Crystal  Symmetry  Method  Remark  Heat of formation [eV/atom]
InBPSb  Pmm2, No. 25  GGA-PBEsol  -  0.18
NbWO5  Pmmm, No. 47  GGA-PBEsol  doubtful  -2.43
LuGaO3  C2/m, No. 12  WC  doubtful: it includes the strain energy of another functional's geometry  -2.63
InGaAlAs3  P3m1, No. 156  GGA-PBE  -  -0.33
GaBNAs  P-6m2, No. 187  DFT-LDA  -  0.13
RbYV2O6  P4/mmm, No. 123  r2SCAN meta-GGA  doubtful: it includes the strain energy of another functional's geometry  -2.81
Ca2PdHgO4  P4/mmm, No. 123  SevenNet-0 (machine-learned potential)  -  -1.44
Mg3Zn2CdS3Se3  P31m, No. 157  GGA-PBEsol  -  -1.02
NbMo  R-3m  GGA-PBEsol  -  0.27
MoPt9  P-6m2  GGA-PBEsol  -  -0.03
Hf3Zr2CN4  Immm  GGA-PBEsol  -  -1.82
LiPd2Sn  Fm-3m, No. 225  GGA-PBEsol  -  -0.66